Calculated properties

formula	system	theory	remark	result
2H-WS2 (space group P63/mmc) doped with 2.3×10²¹ cm⁻³ bromine occupying 6.25% of the sulfur sites	bulk layered host at its undoped r2SCAN+rVV10 lattice constants, regularly spaced neutral dopants, without spin-orbit effects	r²SCAN on r²SCAN+rVV10 geometries	not checked against measurements	energy of the lowest split conduction-band-edge level in the doped crystal relative to the undoped edge -0.457 eV; spectral weight of the lowest level of the split conduction band edge 26 %; conduction band edge shift ΔEc on doping (second-lowest split level) -0.222 eV; CB-edge spectral weight in the 2nd-lowest split level 27 %; doping-induced shift of the third-lowest CBM sublevel -0.102 eV; spectral weight of the third-lowest level into which the conduction band edge splits 30 %
4H-SiC (P63mc) with P on 1.56% of the Si sites (7.6×10²⁰ cm⁻³)	periodic array of neutral dopants, site beside 4 C (quasi-cubic), at the undoped r2SCAN lattice, site symmetry 3m, no spin-orbit coupling	TASK on r²SCAN geometries	not checked against measurements; another form is close in energy, and other methods may prefer it	energy of the lowest split conduction-band-edge level in the doped crystal relative to the undoped edge -0.091 eV; spectral weight of the lowest level of the split conduction band edge 33 %; conduction band edge shift ΔEc on doping (second-lowest split level) -0.042 eV; CB-edge spectral weight in the 2nd-lowest split level 64 %
Fd-3m Ge_(1−x)C_x with x = 1.85% (8.1×10²⁰ substitutional C atoms per cm³)	non-SOC calculation, ordered array of neutral impurities, host at its undoped r2SCAN lattice constants, conduction band edge defined at L	r²SCAN	not checked against measurements; the doped cell is a semimetal	energy of the lowest split conduction-band-edge level in the doped crystal relative to the undoped edge -0.230 eV; spectral weight of the lowest level of the split conduction band edge 72 %; conduction band edge shift ΔEc on doping (second-lowest split level) 0.402 eV; CB-edge spectral weight in the 2nd-lowest split level 26 %
Fd-3m Ge_(1−x)Bi_x with x = 1.56% (6.8×10²⁰ substitutional Bi atoms per cm³)	non-SOC calculation, ordered array of neutral impurities, host at its undoped r2SCAN lattice constants, conduction band edge defined at L	HSE06 on r²SCAN geometries	not checked against measurements	energy of the lowest split conduction-band-edge level in the doped crystal relative to the undoped edge -0.265 eV; spectral weight of the lowest level of the split conduction band edge 20 %; conduction band edge shift ΔEc on doping (second-lowest split level) -0.055 eV; CB-edge spectral weight in the 2nd-lowest split level 74 %